First-principles data

Calculations on the reaction Si-O + H2 → Si-H + H-O of one molecule with one Si-O bond in non-crystalline ZrSiO4 (for cleavage of one typical Si–O bond of length 1.65 Å, Si center bound to 4 O, departing O bound to 1 Si and 2 Zr, angles at O of 98° and 139° to the bond) with r2SCAN+rVV10 (remark: a learned potential made the glass; the attacked bond doesn't fully break) yield a ZPE correction to the barrier measured from the separated reactants (free gas and empty glass) of 0.12 eV and a zero-point vibrational energy correction to the reaction energy (isolated molecule and bare glass as reactants) of 0.24 eV. With harmonic transition-state theory on optB88-vdW//rev-vdW-DF2, we obtain for the reaction Rh(cod)(Cp)* → Rh(cyclo[CCHCHCHCH])(cod)* + H* on Rh(100) (cod: 1,5-cyclooctadiene) (remark: the same calculation in rev-vdW-DF2 missed its lab check on barriers) a log10 k_f(200 °C) in s⁻¹ of 5.6, a log10 k_f(300 °C) in s⁻¹ of 6.9, a log10 k_f(400 °C) in s⁻¹ of 7.7 and a reactive sticking coefficient at 300 °C (log10) of 0.0. With LAK on r2SCAN geometries, we obtain for an O atom (bonded to 3 In and 1 Ga; 3.82 Å from the defect) at an O vacancy holding one H (charge +1; as H on metal; the missing O was bonded to 3 In; nearest metals In at 2.0 Å, In at 2.5 Å, In at 3.2 Å, In at 3.3 Å and Ga at 3.5 Å) in amorphous InGaZnO_x (In/Ga/Zn molar ratio 3/2/1) (remark: such values missed their lab check; a learned potential made the glass) an electric quadrupole coupling constant C_Q of the O-17 nucleus of 2.89 MHz. With rev-vdW-DF2//r2SCAN+rVV10, we obtain for the reaction N-H* + SiH3Cl → N-SiH3* + HCl (first ligand exchange) on β-Si3N4(0001) surface with 6.0 NH2/nm² and 6.0 NH/nm² (calculated in a cell of 1.50 square nanometers) (remark: r2SCAN+rVV10 missed its lab check on barriers) a forward barrier relative to an intermediate of 0.48 eV, an energy of the activated complex with the isolated reactants taken as zero of 0.04 eV, a reverse activation barrier from an intermediate of 0.41 eV and a maximum rise in energy from any state to a later one on the full reaction and desorption profile of 0.63 eV. Calculations on an antiparallel bilayer of CdCl2 on HfSe2 in AbC BaC stacking (sites lettered from the bottom, anions in capitals, strained to a common lattice) with rev-vdW-DF2 with spin-orbit coupling (remark: not checked against measurements) yield a zone-center VBM energy with the top-side vacuum level set to zero of -5.527 eV, a VBM weight on layer 1 from the bottom of 100 %, a VBM weight on layer 2 from the bottom of 0.00 %, a CB edge position (M point) vs. top vacuum level of -5.117 eV, a proportion of the conduction-band-edge state localised in layer 1 from the bottom of 100 % and a proportion of the conduction-band-edge state localised in layer 2 from the bottom of 0.00 %. Calculations on gaseous Si(SiCl3)Cl (name: chloro(trichlorosilyl)silicon) with binary-encounter-Bethe (BEB) theory on G0W0 levels//ωB97X-D3(BJ) (remark: not checked against measurements) yield an electron kinetic energy at the ionisation cross-section peak (E_peak) of 64 eV. Calculations on the bimolecular gas-phase exchange HfH3Cl + AlH3 → HfH4 + AlH2Cl with ωB97X-D3(BJ) yield a d(Hf-Cl) for the reacting bond of reactant 1 of 2.32 Å, a Hf–Cl Mayer bond order in the first reactant (reacting bond) of 1.15, a Hirshfeld charge of Hf in the first reactant of 0.72 e, a second reactant's reacting Al–H bond length of 1.59 Å, a MBO of the reacting Al–H bond in reactant 2 of 0.95 and a Hirshfeld (stockholder) charge of aluminum in the second reactant of 0.49 e. With optB88-vdW//rev-vdW-DF2, we obtain for the reaction H2* → 2 H* on Si-terminated PtSi(011) (axes b < a < c) precovered with 5.1 CH3 per nm² (1.58 nm² of surface per periodic cell) (remark: not checked against measurements) a ΔE_r (each adsorbed species calculated separately) of 0.23 eV. With RPBE//r2SCAN+rVV10, we obtain for the etch step (*O)Si(OH)3 + H2O(g) + H2O(g) → *OH + H2O(g) + Si(OH)4(g) (H2O breaking the last Si-O back bond, with a second H2O as the proton's relay; once the site has reacted with 2 H2O) on hydroxylated α-quartz SiO2(10-10) with 7.6 vicinal silanols nm⁻² (computational cell spanning 1.31 nm² in the surface plane) (remark: not checked against measurements; other bonds change too) a ΣE(isolated products) − ΣE(isolated reactants) of 0.07 eV and a reaction energy before product desorption (relative to isolated reactants) of -0.34 eV. Calculations on a Cr_Al center in alpha-alumina (charge -2, spin 5/2, about C3 symmetry, nucleus: Al with 6 O at 1.80 to 2.10 Å, 2.87 Å from the atom with the most spin, mean of 3 alike) with HSE (remark: the isotropic part lacks core polarization) yield a principal ²⁷Al hyperfine coupling of smallest magnitude of -0.38 MHz, an intermediate-magnitude principal value of the ²⁷Al hyperfine tensor of -0.51 MHz and a largest-magnitude principal value of the ²⁷Al hyperfine tensor of 1.89 MHz. Calculations on a Zr_In center in indium nitride (defects of charge +1 at 1 × 10²⁰ cm⁻³, no scattering by free electrons or holes) with r2SCAN + T-matrix and Boltzmann transport (remark: this method missed its lab check on dopants that give free carriers; the defect's scattering is probably a little low) yield an average phonon-defect scattering rate at 0.5 THz of 0.0060 ns⁻¹, an average phonon-defect scattering rate at 1 THz of 0.093 ns⁻¹, an average phonon-defect scattering rate at 1.5 THz of 0.47 ns⁻¹, an average phonon-defect scattering rate at 2 THz of 1.5 ns⁻¹, an average phonon-defect scattering rate at 3 THz of 11 ns⁻¹ and an average phonon-defect scattering rate at 4 THz of 31 ns⁻¹. With HISS, we obtain for interstitial C in monoclinic ZrO2 [P21/c] (net spin 0 μB at charge +2 and 1 μB at charge +1) (remark: one charge is never the lowest (negative U); such values missed their lab check) an E_rel (q = +2, from the q = +1 geometry) of 1.76 eV, a HR factor, q = +2, starting at the q = +1 geometry of 34, an effective mode energy in charge state +2, one-dimensional +2/+1 configuration coordinate of 49 meV, an E_rel (q = +1, from the q = +2 geometry) of 1.39 eV, a HR factor, q = +1, starting at the q = +2 geometry of 26 and an effective mode energy in charge state +1, one-dimensional +2/+1 configuration coordinate of 50 meV. Calculations on the band of the Si-H stretch of SiH bonded to three Si (2 modes per cell) at the reacting site after the step O-H* + O-MoO2Cl* → (O)2MoO2* + HCl (earlier: MoO2Cl2 binds at O-H and loses Cl as HCl) on OH/H-terminated Si(100)-(2×1) (one of each per dimer, all OH on the same side of the dimer row) (cell covering 1.2 square nanometres) with r2SCAN+rVV10 (remark: the product may have lower forms) yield a mean length of the bonds involved in the stretch of 1.489 Å and a Cartesian spring constant between the bonded atoms along the internuclear axis of 16.4 eV/Å². Calculations on the sublimation Cu3(C5BrF6N2)3(s) → Cu3(C5BrF6N2)3(g) (C5BrF6N2 has SMILES FC(F)(F)c1n[n-]c(C(F)(F)F)c1Br) (molecular crystal, SG P21/c, 8 f.u./primitive cell, disordered structure treated as ordered) with rev-vdW-DF2 (remark: this method missed its lab check on differences between like compounds; this functional's sublimation energies depend on the pseudopotentials) yield a sublimation energy at 0 K without ZPE of 179.9 kJ mol⁻¹, an estimated sublimation enthalpy ΔH_sub at 298 K (static ΔE_sub − 2RT) of 174.9 kJ mol⁻¹, a negative of the intermolecular lattice energy of 188.8 kJ mol⁻¹ and an intramolecular energy change on going from the crystal conformation to the relaxed gas-phase conformation of -8.9 kJ mol⁻¹. Calculations on Te on O's site in bixbyite In2O3 [Ia-3] (net spin 0 μB at charge +2 and 1 μB at charge +1) with r2SCAN + one-dimensional multiphonon theory with HSE06 coupling (remark: one charge is never the lowest (negative U); the host also self-traps holes; the repulsion is overstated; such values missed their lab check badly, and real capture can be far faster) yield a hole capture cross section by direct multiphonon emission at room temperature for the defect in charge state +1 of 4.2e-23 cm². Calculations on Ru on Si's site in 3C-SiC [F-43m] (3C polytype, charge +1, spin 1/2, about D2d symmetry, nucleus: Ru with 4 C at 1.96 Å, part of the defect and with the most spin) with DD-PBE0 on HSE06 geometries yield an atomic spin population (Voronoi partitioning) of 0.674 electrons. Calculations on an O atom (neighbours Ga at 1.83 Å (which has 4 O), Ga at 1.88 Å (5 O), Ga at 2.03 Å (5 O)) in amorphous Ga2O3 (a-Ga2O3) (melt-quench model no. 5, without defects) with r²SCAN (remark: not checked against measurements; a learned potential made the glass) yield an initial-state ΔBE(O 1s) vs. the O mean in the defect-free film of -0.18 eV. Calculations on antipolar orthorhombic Hf0.5Zr0.5O2 (space group Pbca) with an anion-site N fraction of 3.12% and a compensating O-site vacancy fraction of 1.56% (in-plane cell vectors of the polar phase's (111) plane scaled by 0% biaxial strain, own orientation of lowest energy, one special quasi-random Hf16Zr16O61N2 cell) with GGA-PBEsol (remark: not checked against measurements) yield a relative energy with respect to the ferroelectric Pca2_1 film of -9.6 meV per formula unit. With PBEsol on HSE06 geometries, we obtain for a Co_Ti center in anatase (titanium dioxide) (charge -2, spin 3/2, about C2 symmetry, nucleus: Ti with 6 O at 1.83 to 2.00 Å, 3.76 Å from the atom with the most spin, mean of 2 alike) (remark: hardly checked against measurements for such a metal; another electronic state than HSE06's) an isotropic hyperfine parameter a for ⁴⁷Ti of -0.55 MHz and an A_dip(⁴⁷Ti) (A∥ = A_iso + 2A_dip) of -0.22 MHz. Calculations on NH2 on Cu(100)-c(2×2)-Cl (0.5 ML Cl in fourfold hollows) (adsorbed as the whole molecule, 0.99 per square nanometre) with r2SCAN+rVV10 (remark: a bond of the surface opens) yield an E_def(surface) of 1.42 eV, an E_def(adsorbate) of 0.03 eV, an adsorbate-slab interaction energy, excluding deformation energies of -2.57 eV, a nonlocal vdW term of the adsorption energy of -0.20 eV, a change in vibrational zero-point energy (ZPE) due to adsorption of 0.20 eV and a harmonic wavenumber of the highest-frequency adsorbate mode of 3561 cm-1. Calculations on the loss of one O atom from adsorbed MoO2I2 to the Mo(110) surface, leaving MoOI2* and O*, at a CH3 precoverage of 7.1 per nm² (1.12 nm² of surface per periodic cell) with harmonic transition-state theory on RPBE//rev-vdW-DF2 (remark: the saddle has no imaginary mode on a rigid slab; may be too fast, as any rise to the separated fragments isn't counted) yield a log10 k_f(200 °C) in s⁻¹ of 6.4, a log10 k_f(300 °C) in s⁻¹ of 7.5, a log10 k_f(400 °C) in s⁻¹ of 8.3 and a log10 of the reactive sticking coefficient at 300 °C, neglecting site blocking by the layer of -7.7. With rev-vdW-DF2, we obtain for subsurface interstitial H under the Si-terminated C49-TiSi2(021) surface (axes a < c < b, 1.2 H atoms/nm², most stable site 2.37 to 4.73 Å deep) (remark: the real surface would probably be partly covered by its own adatoms) a frequency ν of the softest of the three localized H modes with the host held fixed of 693 cm-1, a H vib. freq. (fixed host, 2nd highest of 3 modes) of 1006 cm-1 and a frequency ν of the stiffest of the three localized H modes with the host held fixed of 1238 cm-1. With r2SCAN+rVV10, we obtain for a zero-bias (short-circuit) capacitor with Rh(110) contacts on both sides of a P21/c ZrO2(001) layer (8 cation planes thick, clamped to the polar phase's lattice, twofold axis a along the polar phase's long axis, fcc Rh strained to fit the film, abrupt single-domain model, planes counted from an interface, mean of both sides) (remark: not checked against measurements) a mean net Bader charge on the cations of cation layer 1 of 2.52 e, a mean net Bader charge on the cations of cation layer 2 of 2.67 e, a mean net Bader charge on the cations of cation layer 3 of 2.67 e and a mean net Bader charge on the cations of cation layer 4 of 2.67 e. With HSE06 on r2SCAN geometries, we obtain for an O atom (bonded to 3 In and 1 Zn; 2.60 Å from the defect) at an O vacancy with one H 3.7 Å away (charge +1; as H on metal; the missing O was bonded to 3 In and 1 Zn; the metals nearest to the vacant site are Zn at 1.6 Å, In at 2.1 Å, In at 2.6 Å, Zn at 3.0 Å and In at 3.0 Å) in amorphous InGaZnO_x (In/Ga/Zn molar ratio 5/1/3) (remark: such values missed their lab check; a learned potential made the glass) an electric quadrupole coupling constant C_Q of the O-17 nucleus of 2.35 MHz.